PBE+D3(BJ) gives ZrTiSn$_2$Te$_8$ (P2/m) an average of the 3 shortest interatomic distances from the Te site of 2.905 Å.
PBE+D3(BJ) gives NbSnTe4 (P2/m) an average of the 3 shortest interatomic distances from the Te site of 2.898 Å.